DFT results

C6Al2Cl10N2Te4 (P-1) was studied in r2SCAN+D3(BJ), where its formation enthalpy equals -0.57 eV atom⁻¹.

Within SCAN, Li2InAlSSe3 (P1, no. 1) (remark: doubtful: it includes the strain energy of another functional's geometry) is found to have a formation enthalpy of -1.18 eV atom⁻¹.

Within SevenNet-l3i5 (machine-learned potential), Pt2Ni9Ge (I4/mmm, no. 139) (ordered I4/mmm structure with 56% unlike-atom pairs) is found to have a formation enthalpy of -0.12 eV atom⁻¹.

Within r2SCAN, Al2SbAs (P-6m2, no. 187) is found to have a formation enthalpy of -0.11 eV atom⁻¹.

Sn3S2Te4 (P3m1, no. 156) was studied in LAK (remark: doubtful: it includes the strain energy of another functional's geometry), where its formation enthalpy equals -0.09 eV atom⁻¹.

Within vdW-DF2, Rh2Ag (P-3m1, no. 164) (remark: doubtful: it includes the strain energy of another functional's geometry) is found to have a formation enthalpy of 0.34 eV atom⁻¹.

HfZrIr2Co2In2 (P-4m2) was studied in LDA, where its formation enthalpy equals -0.47 eV atom⁻¹.

Within vdW-DF-C09, La2Bi4O9 (C2, no. 5) (remark: doubtful: it includes the strain energy of another functional's geometry) is found to have a formation enthalpy of -2.20 eV atom⁻¹.

Within PET-OMat-S (machine-learned potential), Ce2S2Te (P-3m1, no. 164) is found to have a formation enthalpy of -1.84 eV atom⁻¹.

Within r2SCAN, HfZr2PdNi3P4 (Pm, no. 6) is found to have a formation enthalpy of -1.05 eV atom⁻¹.

Within HSE06, Ba2SnTe3 (P-3m1, no. 164) is found to have a formation enthalpy of -1.41 eV atom⁻¹.

TaAs2 (C2/m, no. 12) was studied in WC (remark: doubtful: it includes the strain energy of another functional's geometry), where its formation enthalpy equals -0.51 eV atom⁻¹.